compound  system  method  force pulling the SiH back (at 7.05 fs) [eV/Å]  force pulling the SiH back (at 14.73 fs) [eV/Å]  force pulling the SiH back (at 23.81 fs) [eV/Å]  force pulling the SiH back (at 35.09 fs) [eV/Å]  force pulling the SiH back (at 50.49 fs) [eV/Å]  force pulling the SiH back (at 70.29 fs) [eV/Å]
initially bare Si(111), with adatoms and rest atoms (2×2), then modified (added H: 1.3 per nm²)  recoil ejection of SiH from the surface, kick along the outward normal to the group SiH as a whole, which has 3 Si-Si bonds to the surface and whose Si lies 1.49 Å below the highest atom, 1.54 nm² cell at 0 K, one trajectory after a recoil of 9.114 eV  r²SCAN molecular dynamics  3.66  5.27  3.65  1.94  1.42  0.95